Simulation summary

Lu₃LaO₄Cl₄ (space group I4mm)
functional: SevenNet-l3i5 (machine-learned potential)
remark: doubtful: it relaxed to a cell whose proportions differ from the given one's by over 8%
shear modulus (Hill average): 17.83 GPa
Young's modulus (Hill average): 47.88 GPa
highest zone-centre vibration of the computed cell: 595.7 cm⁻¹
energy of mixing from LaOCl and LuOCl in the P4/nmm structure: 25.90 meV/atom
Poisson's ratio (Hill average): 0.343